[rVV10] rhombohedral Bi3ScSe3Te3 (R3m): theoretical smallest direct gap = 0.625 eV
[r2SCAN-L] hexagonal TiMoN2 (P-6): energy of formation = -1.1 eV per atom
[HSE06] tetragonal K2MoOBr5 (I4mm): volume = 32 Å³ per atom
[CHGNet 0.3.0+D3(BJ) (machine-learned potential)] trigonal BaTiWO6 (P312): shear modulus (Hill average) = 23.70 GPa, Young's modulus (Hill average) = 64.33 GPa, elastic constant C11 = 155.1 GPa, elastic constant C12 = 90.56 GPa, elastic constant C13 = 52.42 GPa, elastic constant C33 = 67.33 GPa
[r2SCAN] monoclinic ordered Ba0.5Ca0.5AgAs0.5P0.5 (C2/m): hole mass (harmonic mean over directions) = 0.093 m_e, highest zone-centre vibration of the computed cell = 266.1 cm⁻¹, energy of mixing from BaCaAg2As2 and BaCaAg2P2 in the P-3m1 structure = 1.418 meV/atom
[r2SCAN] orthorhombic Ba2SeH2 (Fmmm): mean electronic relative permittivity = 4.706, long-wavelength refractive index (mean over directions) = 2.169
[rVV10] trigonal In5GaSe3S3 (P3m1), +1.5% biaxial strain in the (0001) plane (remark: without LO-TO splitting): top optical phonon = 257 cm⁻¹
[LDA] cubic TaMoCo4 (F-43m): theoretical band gap = 0.0 eV
[r2SCAN+rVV10] orthorhombic ordered W0.5Mo0.5S0.5Se1.5 (Pmn2_1): lowest optical phonon at the zone centre (negative if imaginary) = 23.56 cm⁻¹
[PBEsol] chalcopyrite CdSnAs2, +1.6% biaxial strain in the (110) plane, other dimensions held: mean distance to the nearest neighbour = 2.648 Å, shortest distance from As to its first shell of neighbours = 2.646 Å, longest distance from As to its first shell of neighbours = 2.667 Å
[LDA] tetragonal Ni2CuIn (P4/mmm): energy of formation = -0.1 eV per atom
[optB86b-vdW] monoclinic ordered Fe2Pt2Al0.5Ga0.5 (P2/m) (remark: doubtful: it includes the strain energy of another functional's geometry): energy of formation = -0.3 eV per atom
[SevenNet-0+D3(BJ) (machine-learned potential)] tetragonal RbNaCdSe2 (I-4m2): shear modulus (Hill average) = 9.58 GPa, Young's modulus (Hill average) = 25.21 GPa, elastic constant C11 = 46.20 GPa, elastic constant C12 = 15.19 GPa, elastic constant C13 = 12.89 GPa, elastic constant C33 = 34.12 GPa
[HSE06] cubic PdAgZn2 (Fm-3m): energy of formation = -0.4 eV per atom
[LDA] β-BeO, +4.5% uniaxial strain along [100], other dimensions held: lowest optical phonon at the zone centre (negative if imaginary) = 197.6 cm⁻¹, mean electronic relative permittivity = 3.027, long-wavelength refractive index (mean over directions) = 1.740 [measured: unstrained BeO (P63mc): electronic permittivity = 2.95 (square of refractive index), refractive index = 1.724 (at 589 nm)]
[HSE06] cubic CuSb (Fm-3m): density of states within about 0.2 eV of the Fermi level = 0.405 states/eV per atom, mean Fermi velocity = 13.66 10⁵ m/s